Formula; System; Theory; Remark; Result
aq. reaction producing Si(OOH)(OSiH3)3 + H2 from H2O2 + SiH(OSiH3)3; 1 M undissociated species in pure water, implicit solvent only; PBE0-D3(BJ)/SMD//B3LYP-D4; checked against only a few measurements; Gibbs energy of reaction at 25 °C -51.0 kJ/mol
HF + Zn(OH)(OZn(OH)(H2O)2)(H2O)2 → ZnF(OH)(H2O)2 + Zn(OH)2(H2O)2 in aqueous solution; 1 M undissociated species in pure water, implicit solvent only; PBE0-D3(BJ)/SMD//B3LYP-D4; "checked against only a few measurements; the continuum hydrates HF too weakly"; Gibbs energy of reaction at 25 °C 7.8 kJ/mol
the aqueous reaction H2O + SiF(OH)2(OSiH3) → SiH3(OH) + SiF(OH)3; undissociated molecules at 1 mol/L in pure water, no explicit solvent; ωB97M-V/SMD//B3LYP-D4; checked against only a few measurements; "Gibbs energy of reaction at 25 °C 3.5 kJ/mol; electronic energy of reaction 18.3 kJ/mol"
aqueous reaction SiF3(N(SiH3)2) + H3PO4 → SiF3(OP(O)(OH)2) + SiH3(NHSiH3); 1 M undissociated species in pure water, implicit solvent only; ωB97M-V/SMD//B3LYP-D4; checked against only a few measurements; "Gibbs energy of reaction at 25 °C -13.8 kJ/mol; electronic energy of reaction -10.4 kJ/mol"
aq. reaction producing SiF2Cl(SiH3) + SiH4 from HCl + SiF2(SiH3)2; 1 M undissociated species in pure water, implicit solvent only; ωB97M-V/SMD//B3LYP-D4; checked against only a few measurements; "Gibbs energy of reaction at 25 °C -115.8 kJ/mol; electronic energy of reaction -114.2 kJ/mol"
aq. reaction producing Si(OH)2(CH3)(OOH) + SiH3(OH) from Si(OH)2(CH3)(OSiH3) + H2O2; 1 M undissociated species in pure water, implicit solvent only; LC-ωPBE-D3(BJ)/SMD//B3LYP-D4; checked against only a few measurements; Gibbs energy of reaction at 25 °C 29.5 kJ/mol
aq. reaction producing H2O + Si(OH)(GeH3)2(OSiH3) from H2O2 + Si(OH)(GeH3)2(SiH3); 1 M undissociated species in pure water, implicit solvent only; r2SCAN-D4/SMD//B3LYP-D4; checked against only a few measurements; Gibbs energy of reaction at 25 °C -505.4 kJ/mol
the aqueous reaction Si(OH)3(OCH2CH3) + H2O → CH3CH2OH + Si(OH)4; undissociated molecules at 1 mol/L in pure water, no explicit solvent; LC-ωPBE-D3(BJ)/SMD//B3LYP-D4; checked against only a few measurements; Gibbs energy of reaction at 25 °C -8.9 kJ/mol